Chevrel-phase LaMo6Se8: theory against experiment

Lattice constant c
- calculated, DFT-PBE: 12.11 Å
- calculated, DFT-r2SCAN: 12.07 Å
- expt.: 12 Å (rhombohedral, hexagonal axes)

Lattice constant a
- calculated, DFT-r2SCAN: 9.576 Å
- calculated, DFT-PBE: 9.57 Å
- expt.: 9.52 Å (rhombohedral, hexagonal axes)

Band gap
- calculated, DFT-PBE: 0.00 eV
- calculated, DFT-r2SCAN: 0.00 eV
- calculated, r²SCAN+rVV10: 0.00 eV
- calculated, DFT-HSE06: 0.00 eV
- expt.: 0 eV (Chevrel phase, a metal, no gap)